When the ligand transfer F* + BCl3 → Cl* + BFCl2, which hands Cl to a top Sn atom (originally bonded to 6 F; already with 2 Cl in place of as many F) on SnF4(001) slab (periodic surface cell, 1.65 nm² in area) is calculated with r²SCAN+rVV10 (remark: the product has a lower form), the length of the newly formed Cl-Sn bond in the product is 2.31 Å.